DFT results

[r²SCAN] PdRuLa2 in P4/mmm: La 5d partial density of states at the Fermi level per eV per La atom = 0.21, La 4f partial density of states at the Fermi level per eV per La atom = 0.028, Ru 4d partial density of states at the Fermi level per eV per Ru atom = 0.20, Pd 4d partial density of states at the Fermi level per eV per Pd atom = 0.049
[r²SCAN] Cu2Sr3O6 in I4/mmm: Sr 4d partial density of states at the Fermi level per eV per Sr atom = 0.020, Cu 3d partial density of states at the Fermi level per eV per Cu atom = 0.30, O 2p partial density of states at the Fermi level per eV per O atom = 0.18
[r²SCAN] Y3PdPt2In3 in P-62m: Y 4d partial density of states at the Fermi level per eV per Y atom = 0.97, Pd 4d partial density of states at the Fermi level per eV per Pd atom = 0.19, Pt 5d partial density of states at the Fermi level per eV per Pt atom = 0.20, In 5s partial density of states at the Fermi level per eV per In atom = 0.025, In 5p partial density of states at the Fermi level per eV per In atom = 0.72
[r²SCAN] AlCuCoTa in F-43m: Ta 5d partial density of states at the Fermi level per eV per Ta atom = 0.061, Co 3d partial density of states at the Fermi level per eV per Co atom = 0.095, Cu 3d partial density of states at the Fermi level per eV per Cu atom = 0.016, Al 3p partial density of states at the Fermi level per eV per Al atom = 0.022
[r²SCAN] SnNi5La12 in Immm: La 5d partial density of states at the Fermi level per eV per La atom = 0.91, La 4f partial density of states at the Fermi level per eV per La atom = 0.098, Ni 3d partial density of states at the Fermi level per eV per Ni atom = 0.24, Sn 5s partial density of states at the Fermi level per eV per Sn atom = 0.037, Sn 5p partial density of states at the Fermi level per eV per Sn atom = 0.31
[r²SCAN] GaCuSc in P-62m: Sc 3d partial density of states at the Fermi level per eV per Sc atom = 0.52, Cu 3d partial density of states at the Fermi level per eV per Cu atom = 0.062, Ga 4s partial density of states at the Fermi level per eV per Ga atom = 0.019, Ga 4p partial density of states at the Fermi level per eV per Ga atom = 0.22
[r²SCAN] AlPt2TiSr in I-4m2: Sr 4d partial density of states at the Fermi level per eV per Sr atom = 0.79, Ti 3d partial density of states at the Fermi level per eV per Ti atom = 2.08, Pt 5d partial density of states at the Fermi level per eV per Pt atom = 0.32, Al 3p partial density of states at the Fermi level per eV per Al atom = 0.86
[r²SCAN] Co2ZrPa in Amm2: Pa 6d partial density of states at the Fermi level per eV per Pa atom = 0.54, Pa 5f partial density of states at the Fermi level per eV per Pa atom = 0.65, Zr 4d partial density of states at the Fermi level per eV per Zr atom = 0.49, Co 3d partial density of states at the Fermi level per eV per Co atom = 0.39